Computed values

SnPd2Ca in R-3m, rhombohedral, +1.5% [1-100] uniaxial strain / hybrid DFT (HSE06) / calculated band gap 0.00 eV
NiB (nickel monoboride) in Pnma, orthorhombic / PBEsol+DMFT / largest lasting moment of a d shell in the paramagnet 0.049 μB / largest instantaneous moment of a d shell 1.056 μB / mass enhancement of the quasiparticles 1.188
Bi4PtNi3La4 in P-43m, cubic / MACE-MPA-0 (machine-learned potential) / bulk modulus 85 GPa
ordered Sc0.25In0.375Ga0.375N in P3m1, trigonal / TASK / electron effective mass 0.25 electron masses
Nb2PbSrO8 in C2/m, monoclinic / hybrid DFT (HSE06) / lowest optical phonon at the zone centre (negative if imaginary) 73.40 cm⁻¹
CdZr2N in Cmcm, orthorhombic / OFR2 / density of states within about 0.2 eV of the Fermi level 0.512 states/eV per atom
Mo2TiTaP4 in Pmm2, orthorhombic / hybrid DFT (HSE06) / elastic Debye temperature 577.5 K
RuWNbC3 in Cm, monoclinic / PET-OMAD-S (machine-learned potential) / bulk modulus 323 GPa